First-principles data

TaN [P-6m2], cleavage through a sheet of Si on N sites in the (10-10) plane, WC-type structure, 2.95 Si per nm² or 1 per 4 primitive cells of the plane, neutral cell, cut between atomic planes 1.70 Å apart, with N outermost on one side and Ta on the other by RPBE on rescaled r²SCAN geometries (remark: not checked against measurements; may be of another magnetic state; the guest affects this cut only indirectly) → change in the work of rigid separation from the pure host value, per silicon atom -1.38 eV, σ_max of the rigid traction–separation curve (estimated at the r²SCAN peak position) 47.6 GPa, relative change in cohesive strength vs. the pure crystal (estimated at the r2SCAN peak-stress separation) -13.9 %
Mo [Im-3m, No. 229], cleavage fracture on a (100) plane decorated with Si_Mo substitutional defects, 2.52 Si per nm² or 1 per 4 primitive cells of the plane, neutral cell, cut between atomic planes 1.58 Å apart by PBEsol on rescaled r²SCAN geometries (remark: not checked against measurements; may be of another magnetic state) → change in the work of rigid separation from the pure host value, per silicon atom -1.43 eV, σ_max of the rigid traction–separation curve (estimated at the r²SCAN peak position) 41.0 GPa, relative change in cohesive strength vs. the pure crystal (estimated at the r2SCAN peak-stress separation) -2.9 %